Simulation summary

Calculations on cubic K3Sb [Fm-3m] (ion: K, by: vacancy, directions: 1) with a learned potential (on structures that it relaxed and DFT didn't) yield an Em(V_K) along the lowest-barrier path (MLIP) of 0.13 eV.